* Si₀.₆₁Al₀.₃₉O₁.₁₈N₀.₄₂ glass: r²SCAN+rVV10 (remark: a learned potential made the glass; this method failed its lab check; its conductivities tend to be low) AF thermal conductivity at 100 K 0.482 W/(m K), AF thermal conductivity at 150 K 0.739 W/(m K), AF thermal conductivity at 200 K 0.930 W/(m K), AF thermal conductivity at 250 K 1.07 W/(m K), AF thermal conductivity at 400 K 1.31 W/(m K), AF thermal conductivity at 500 K 1.40 W/(m K)
* HfO₂-SiO₂-Y₂O₃-La₂O₃ glass (molar ratio 58.3:27.4:10.9:3.4): r²SCAN+rVV10 (remark: a learned potential made the glass; this method failed its lab check; its conductivities tend to be low) AF thermal conductivity at 600 K 0.852 W/(m K)
* amorphous As28Ge23Se32S17: r²SCAN+rVV10 (remark: a learned potential made the glass; this method failed its lab check; its conductivities tend to be low) AF thermal conductivity at 100 K 0.139 W/(m K), AF thermal conductivity at 150 K 0.149 W/(m K), AF thermal conductivity at 200 K 0.153 W/(m K), AF thermal conductivity at 250 K 0.155 W/(m K), AF thermal conductivity at 400 K 0.158 W/(m K), AF thermal conductivity at 500 K 0.159 W/(m K)
* In₂O₃-Al₂O₃-HfO₂ glass (molar ratio 65.5:11.5:23): r²SCAN+rVV10 (remark: a learned potential made the glass; this method failed its lab check; its conductivities tend to be low) AF thermal conductivity at 100 K 0.422 W/(m K), AF thermal conductivity at 150 K 0.562 W/(m K), AF thermal conductivity at 200 K 0.663 W/(m K), AF thermal conductivity at 250 K 0.733 W/(m K), AF thermal conductivity at 400 K 0.842 W/(m K), AF thermal conductivity at 500 K 0.874 W/(m K)
* HfO₂-WO₃-GeO₂-TiO₂ glass (molar ratio 53:28:12:7): r²SCAN+rVV10 (remark: a learned potential made the glass; the cells have voids; this method failed its lab check; its conductivities tend to be low) AF thermal conductivity at 100 K 0.314 W/(m K), AF thermal conductivity at 150 K 0.420 W/(m K), AF thermal conductivity at 200 K 0.498 W/(m K), AF thermal conductivity at 250 K 0.557 W/(m K), AF thermal conductivity at 400 K 0.660 W/(m K), AF thermal conductivity at 500 K 0.695 W/(m K)
* SiO₂-CaO glass (molar ratio 87:13): r²SCAN+rVV10 (remark: a learned potential made the glass; this method failed its lab check; its conductivities tend to be low) AF thermal conductivity at 100 K 0.460 W/(m K), AF thermal conductivity at 150 K 0.630 W/(m K), AF thermal conductivity at 200 K 0.747 W/(m K), AF thermal conductivity at 250 K 0.831 W/(m K), AF thermal conductivity at 400 K 0.981 W/(m K), AF thermal conductivity at 500 K 1.04 W/(m K)
* Si₀.₇₉N₀.₁₁H₀.₁ glass (2.283 g/cm3): r²SCAN+rVV10 (remark: a learned potential made the glass; this method failed its lab check; its conductivities tend to be low) AF thermal conductivity at 100 K 0.412 W/(m K), AF thermal conductivity at 150 K 0.547 W/(m K), AF thermal conductivity at 200 K 0.626 W/(m K), AF thermal conductivity at 250 K 0.674 W/(m K), AF thermal conductivity at 400 K 0.737 W/(m K), AF thermal conductivity at 500 K 0.754 W/(m K)
* Se₆₄Sb₃₆ glass: r²SCAN+rVV10 (remark: a learned potential made the glass; this method failed its lab check; its conductivities tend to be low) AF thermal conductivity at 100 K 0.150 W/(m K), AF thermal conductivity at 150 K 0.159 W/(m K), AF thermal conductivity at 200 K 0.163 W/(m K), AF thermal conductivity at 250 K 0.165 W/(m K), AF thermal conductivity at 400 K 0.167 W/(m K), AF thermal conductivity at 500 K 0.168 W/(m K)
* Se₆₈As₃₂ glass: r²SCAN+rVV10 (remark: a learned potential made the glass; this method failed its lab check; its conductivities tend to be low) AF thermal conductivity at 600 K 0.151 W/(m K)
* Se₃₉Sb₃₅Ge₂₆ glass: r²SCAN+rVV10 (remark: a learned potential made the glass; this method failed its lab check; its conductivities tend to be low) AF thermal conductivity at 600 K 0.162 W/(m K)
* La₂O₃-HfO₂-Sc₂O₃ glass (molar ratio 32.9:57.1:10): r²SCAN+rVV10 (remark: a learned potential made the glass; this method failed its lab check; its conductivities tend to be low) AF thermal conductivity at 600 K 0.877 W/(m K)
* B₁₆C₆₉Si₁₅ glass (2.917 g/cm3): r²SCAN+rVV10 (remark: a learned potential made the glass; this method failed its lab check; its conductivities tend to be low) AF thermal conductivity at 100 K 0.438 W/(m K), AF thermal conductivity at 150 K 0.774 W/(m K), AF thermal conductivity at 200 K 1.07 W/(m K), AF thermal conductivity at 250 K 1.31 W/(m K), AF thermal conductivity at 400 K 1.77 W/(m K), AF thermal conductivity at 500 K 1.94 W/(m K)
* Te₄₄As₃₂Ge₂₄ glass: r²SCAN+rVV10 (remark: a learned potential made the glass; this method failed its lab check; its conductivities tend to be low) AF thermal conductivity at 600 K 0.141 W/(m K)
* C₆₃Si₃₇ glass (2.143 g/cm3): r²SCAN+rVV10 (remark: a learned potential made the glass; this method failed its lab check; its conductivities tend to be low) AF thermal conductivity at 100 K 0.399 W/(m K), AF thermal conductivity at 150 K 0.608 W/(m K), AF thermal conductivity at 200 K 0.753 W/(m K), AF thermal conductivity at 250 K 0.851 W/(m K), AF thermal conductivity at 400 K 1.00 W/(m K), AF thermal conductivity at 500 K 1.04 W/(m K)
* In₂O₃-SnO₂-GeO₂ glass (molar ratio 21.2:42.4:36.4): r²SCAN+rVV10 (remark: a learned potential made the glass; this method failed its lab check; its conductivities tend to be low) AF thermal conductivity at 100 K 0.411 W/(m K), AF thermal conductivity at 150 K 0.538 W/(m K), AF thermal conductivity at 200 K 0.623 W/(m K), AF thermal conductivity at 250 K 0.682 W/(m K), AF thermal conductivity at 400 K 0.776 W/(m K), AF thermal conductivity at 500 K 0.805 W/(m K)
* Si₀.₆₈Mg₀.₃₂O₀.₈₄N₀.₅₆ glass: r²SCAN+rVV10 (remark: a learned potential made the glass; this method failed its lab check; its conductivities tend to be low) AF thermal conductivity at 100 K 0.491 W/(m K), AF thermal conductivity at 150 K 0.746 W/(m K), AF thermal conductivity at 200 K 0.929 W/(m K), AF thermal conductivity at 250 K 1.06 W/(m K), AF thermal conductivity at 400 K 1.28 W/(m K), AF thermal conductivity at 500 K 1.36 W/(m K)